formula, space group, system, method, remark, net spin moment [Bohr magnetons per atom], expt.
MnCo, P4/mmm, -3% biaxial strain in the (110) plane, r2SCAN, -, 2.36, -
SnCoAg2, "Fm-3m, #225", -, PBE, -, 0.41, -
FeSi, "Fm-3m, #225", -, LDA, not the ground state, 0.00, "FeSi (phase not stated): saturation moment per atom = 0.1 μB (5 K, disordered alloy, per Fe atom, magnetisation measurements)"
Fe2LiNaF6, "Amm2, #38", "uniaxially strained by +2% along [001], zero transverse strain", LDA, -, 0.80, -
SmPd2Ga2, I4/mmm, -2.4% uniaxial strain along [100], r2SCAN, "doubtful: the cells may be in different spin or electronic states, so their differences needn't come from the stated change", 1.22, -
CuNiMn2Sb2, "R3m, #160", +0.8% axial strain in the [0001] direction, PBEsol, -, 1.43, -
Au2CoIn, P3m1, on the lattice of Au2AgIn, PBE, -, 0.43, -
ZnFeSe2, P-4m2, on the lattice of MnFeSe2, PBE, -, 0.69, -